Computed values

formula & system & theory & remark & E_ads − E_ads(clean surface), positive if weaker [eV] \\
\hline
MoBr4* on I-precovered Mo(110), 5.3 I nm⁻² & simulation cell of 1.12 nm² in the surface plane & RPBE//rev-vdW-DF2 & the same calculation in rev-vdW-DF2 missed its lab check on clean surfaces; the layer rearranges into a higher form than its reference, and a lower one may exist; an adsorbed state may be short-lived; it may split as it lands & 3.65 \\
AlH3(N(CH3)3) adsorbed on Al-terminated θ-CuAl2(001) precovered with 8.2 Cl per nm² & 1.46 nm² cell & rev-vdW-DF2 & this method missed its lab check on clean surfaces; the surface itself rearranges; it binds differently on the clean surface & -0.36 \\
HCOOH adsorbed on (0001)-oriented ruthenium after prior adsorption of 1.9 C₅H₅ groups per nm² & simulation cell of 1.59 nm² in the surface plane & rev-vdW-DF2 & this method missed its lab check on clean surfaces; the clean surface's cell may differ in width & 0.10 \\
O2 adsorbed on Ir(111) precovered with 1.9 (MeCp) per nm² & 1.61 nm² cell & rev-vdW-DF2 & this method missed its lab check on clean surfaces; the clean surface's cell may differ in width & -0.16 \\
Rh(CH2CHCH2)3* on O-precovered Rh(111), 10.2 O nm⁻² & simulation cell of 1.57 nm² in the surface plane & optB88-vdW//rev-vdW-DF2 & the same calculation in rev-vdW-DF2 missed its lab check on clean surfaces; it may split as it lands & -0.13 \\
Al(C2H5)3 adsorbed on Al/Ni-terminated NiAl(110) precovered with 6.4 CO per nm² & 0.94 nm² cell & optB88-vdW//rev-vdW-DF2 & the same calculation in rev-vdW-DF2 missed its lab check on clean surfaces; it binds differently on the clean surface & 0.25 \\
SiHCl2 on Ni/Si-terminated NiSi(111) with preadsorbed Cp (1.9 nm⁻²) & simulation cell of 1.54 nm² in the surface plane & optB88-vdW//rev-vdW-DF2 & the same calculation in rev-vdW-DF2 missed its lab check on clean surfaces; the clean surface's cell may differ in width & -0.19 \\
Co(CO)3(NO)(ads) on (Co,Si)-terminated CoSi(100) with Cl preadsorbed at 6.8 nm⁻² & simulation cell of 1.17 nm² in the surface plane & r2SCAN+rVV10//rev-vdW-DF2 & the same calculation in rev-vdW-DF2 missed its lab check on clean surfaces; the surface itself rearranges; a bond is so stretched that an adsorbate may be little more than its pieces; the layer rearranges into a higher form than its reference, and a lower one may exist; a pose with a barely broken bond is lower; an adsorbed state may be short-lived; it may split as it lands; the slab's lower magnetic state isn't used & 0.29 \\